Calculated properties

Within MACE-MPA-0 (machine-learned potential), AgAlSeS (Cc) is found to have a G_VRH of 16.99 GPa, a Young's modulus (Voigt–Reuss–Hill average) of 46.15 GPa, a maximum phonon frequency at Γ (simulation cell) of 399.9 cm-1, a ν (Hill average) of 0.358, a vL (polycrystal) of 4.214 km s⁻¹ and a transverse sound velocity vt of the polycrystalline aggregate of 1.982 km s⁻¹.
Sr2Ni2InSn5 (Amm2) was studied in r2SCAN+rVV10, where its mean atomic volume equals 24.1 Å³/atom.
Ba4SeS2Te (Pmmm) was studied in hybrid DFT (HSE06), where its calculated band gap equals 2.67 eV.
Within DFT (LDA), TaScMg (P3m1) is found to have a density of electronic states g(E) within roughly 0.2 eV on either side of the Fermi level of 0.684 states/eV per atom and a mean Fermi speed of 2.809 10⁵ m/s.
Within DFT-PBEsol, RuPtAl2 (P4/mmm) (remark: without LO-TO splitting) is found to have a highest phonon wavenumber at q = 0 (without LO–TO splitting) of 337 cm-1.
Within MS0, HfTiN2S (I4mm) (-1% biaxial strain in the (001) plane) is found to have a calculated smallest valence-to-conduction band gap at the same k-point of 1.198 eV.
Within DFT (r2SCAN), Ag₂CaBaAs₂ (P3̄m1) (+1% biaxial strain in the (11-20) plane) is found to have a mean atomic volume of 25.2 Å³/atom.
Within vdW-DF2, Al₃NPAs (P3m1) (-1% uniaxial strain along [1-100]) is found to have a mean atomic volume of 18.8 Å³/atom.